DFT results

- Fr8AmO6 in R-3: r2SCAN+rVV10 mean Bader basin volume (Fr) 41.3 Å³, mean Bader basin volume (Am) 16.6 Å³, mean Bader basin volume (O) 16.7 Å³
- C4H4O2 in P-1: r2SCAN+rVV10 mean Bader basin volume (C) 10.9 Å³, mean Bader basin volume (H) 4.9 Å³, mean Bader basin volume (O) 16.3 Å³